Calculated properties

Calculations on the (010) surface of MnBiO4 in Cmmm (10.1 Å film) with r2SCAN meta-GGA yield a D(E) averaged from about 0.2 eV below to about 0.2 eV above E_F of 0.171 states/eV per atom, a spin polarization ratio near the Fermi energy of 85.47 % and a maximum site-projected spin moment of 3.000 Bohr magnetons.

Calculations on the (110) facet of Ta4WMn5 in P4/mmm (film 8.5 angstroms in thickness) with DFT (PBEsol) yield a D(E) averaged from about 0.2 eV below to about 0.2 eV above E_F of 0.999 states/eV per atom.

Calculations on the (100) facet of Zr6PtPd in I4/mmm (film 4.7 angstroms in thickness) with HSE06 hybrid DFT (remark: doubtful) yield a D(E) averaged from about 0.2 eV below to about 0.2 eV above E_F of 0.626 states/eV per atom.

With rev-vdW-DF2, we obtain for Au4Cu4Ge in I4/mmm a D(E) averaged from about 0.2 eV below to about 0.2 eV above E_F of 0.313 states/eV per atom.

With r2SCAN meta-GGA, we obtain for the (100) facet of Ir8Rh in I4/mmm (film 8.1 angstroms in thickness) a D(E) averaged from about 0.2 eV below to about 0.2 eV above E_F of 1.127 states/eV per atom.

With TM, we obtain for a (010) slab of HfAuN (roughly 10 angstroms thick, using the ordered phase's crystallographic axes) a D(E) averaged from about 0.2 eV below to about 0.2 eV above E_F of 0.316 states/eV per atom.

Calculations on a (010) film of TaRu (about 10 Å thick, with Cu for the outermost Ru) with DFT (PBEsol) yield a D(E) averaged from about 0.2 eV below to about 0.2 eV above E_F of 0.852 states/eV per atom.

Calculations on Sc2Hf3N4 in P-3m1 with DFT (PBEsol) yield a D(E) averaged from about 0.2 eV below to about 0.2 eV above E_F of 0.348 states/eV per atom, a G_H of 117.9 GPa, a Hill Young's modulus E_H of 298.1 GPa, a C11 of 421.5 GPa, a C12 of 99.05 GPa and a C13 of 112.3 GPa.

With r2SCAN meta-GGA, we obtain for a (110) slab of ordered PdIn0.5Al0.5 (thickness t ≈ 9 Å) a D(E) averaged from about 0.2 eV below to about 0.2 eV above E_F of 0.356 states/eV per atom.

With r2SCAN+SOC, we obtain for Ba4CaAg in P4/mmm a D(E) averaged from about 0.2 eV below to about 0.2 eV above E_F of 1.225 states/eV per atom.

With DFT-LDA, we obtain for the (11-20) facet of InAl2 in P-3m1 (film 7.5 angstroms in thickness) (remark: doubtful) a D(E) averaged from about 0.2 eV below to about 0.2 eV above E_F of 0.424 states/eV per atom.

Calculations on the (001) facet of Sr3AgIn in Cmcm (film 11.3 angstroms in thickness) with HSE06 hybrid DFT (remark: doubtful) yield a D(E) averaged from about 0.2 eV below to about 0.2 eV above E_F of 0.762 states/eV per atom.

With DFT-LDA, we obtain for Ti5In2Sn in I4/mmm a D(E) averaged from about 0.2 eV below to about 0.2 eV above E_F of 1.075 states/eV per atom.

Calculations on the (010) facet of Ni5Si in Pmmn (film 10.9 angstroms in thickness) with r2SCAN+rVV10 yield a D(E) averaged from about 0.2 eV below to about 0.2 eV above E_F of 0.827 states/eV per atom, a spin polarization ratio near the Fermi energy of -56.15 % and a maximum site-projected spin moment of 0.533 Bohr magnetons.

Calculations on the (100) facet of Ti5WZn2 in I4/mmm (film 6.8 angstroms in thickness) with HSE06 hybrid DFT yield a D(E) averaged from about 0.2 eV below to about 0.2 eV above E_F of 0.932 states/eV per atom.

Calculations on the (001) surface of Cr4SnS8 in F-43m (5.0 Å film) with DFT-LDA yield a D(E) averaged from about 0.2 eV below to about 0.2 eV above E_F of 0.552 states/eV per atom, a spin polarization ratio near the Fermi energy of 87.41 % and a maximum site-projected spin moment of 2.898 Bohr magnetons.

Calculations on the (11-20) facet of CaScCu2Ga2 in P-3m1 (film 8.6 angstroms in thickness) with r2SCAN meta-GGA yield a D(E) averaged from about 0.2 eV below to about 0.2 eV above E_F of 0.689 states/eV per atom.

With DFT (PBEsol), we obtain for the (11-20) surface of HfTaSi2C4 in P3m1 (8.1 Å film) a D(E) averaged from about 0.2 eV below to about 0.2 eV above E_F of 0.193 states/eV per atom.

With HSE06 hybrid DFT, we obtain for Heusler HfNi2Al a D(E) averaged from about 0.2 eV below to about 0.2 eV above E_F of 0.526 states/eV per atom and an average v_F of 4.933 10⁵ m/s.

With r2SCAN+D3(BJ), we obtain for Sr2ZnAl3 in Cm a D(E) averaged from about 0.2 eV below to about 0.2 eV above E_F of 0.376 states/eV per atom.

Calculations on the (100) facet of CuInSn in P4/nmm (film 6.7 angstroms in thickness) with r2SCAN meta-GGA (remark: doubtful) yield a D(E) averaged from about 0.2 eV below to about 0.2 eV above E_F of 0.522 states/eV per atom.

Calculations on the (100) facet of TiRu4Ge3 in I4/mmm (film 6.4 angstroms in thickness) with HSE06 hybrid DFT yield a D(E) averaged from about 0.2 eV below to about 0.2 eV above E_F of 0.429 states/eV per atom.

Calculations on Ta4Pd in Fmmm with r2SCAN meta-GGA yield a D(E) averaged from about 0.2 eV below to about 0.2 eV above E_F of 0.956 states/eV per atom.

With HSE12s, we obtain for the (110) facet of Y5RuIr4 in P4/mmm (film 4.8 angstroms in thickness) (remark: doubtful) a D(E) averaged from about 0.2 eV below to about 0.2 eV above E_F of 0.368 states/eV per atom.

With DFT (PBEsol), we obtain for the (11-20) facet of Cu2FeAlO4 in P-3m1 (film 7.0 angstroms in thickness) a D(E) averaged from about 0.2 eV below to about 0.2 eV above E_F of 0.295 states/eV per atom, a spin polarization ratio near the Fermi energy of -78.45 % and a maximum site-projected spin moment of 3.358 Bohr magnetons.

With HSE06 hybrid DFT, we obtain for a (001) slab of CaRhSn2 (approx. thickness 15 Å, In instead of the outermost Sn) (remark: doubtful) a D(E) averaged from about 0.2 eV below to about 0.2 eV above E_F of 0.413 states/eV per atom.

Calculations on the (101) facet of Y3PdCu2 in P4/mmm (film 9.8 angstroms in thickness) with DFT (PBEsol) yield a D(E) averaged from about 0.2 eV below to about 0.2 eV above E_F of 0.944 states/eV per atom.

Calculations on Fe7Co in Fmmm with r2SCAN meta-GGA (remark: doubtful: it relaxed to a cell whose proportions differ from the given one's by over 8%) yield a D(E) averaged from about 0.2 eV below to about 0.2 eV above E_F of 0.587 states/eV per atom, a spin polarization ratio near the Fermi energy of -54.97 % and a maximum site-projected spin moment of 2.895 Bohr magnetons.

With DFT (PBEsol), we obtain for the (110) facet of CaZn in Pm-3m (film 20.4 angstroms in thickness) a D(E) averaged from about 0.2 eV below to about 0.2 eV above E_F of 0.722 states/eV per atom.

Calculations on TiTaMo2 in P4mm with DFT (PBEsol) yield a D(E) averaged from about 0.2 eV below to about 0.2 eV above E_F of 1.035 states/eV per atom, an average v_F of 4.491 10⁵ m/s, a G_H of 79.68 GPa, a Hill Young's modulus E_H of 211.7 GPa, a C11 of 348.0 GPa and a C12 of 154.6 GPa.

Calculations on a (110) slab of Y2ZnIn (approx. thickness 8 Å, Ga instead of the outermost In) with DFT (PBEsol) yield a D(E) averaged from about 0.2 eV below to about 0.2 eV above E_F of 0.843 states/eV per atom.

With vdW-DF3-opt2, we obtain for a (10-10) slab of Sc3Pt2 (thickness t ≈ 12 Å) a D(E) averaged from about 0.2 eV below to about 0.2 eV above E_F of 0.826 states/eV per atom.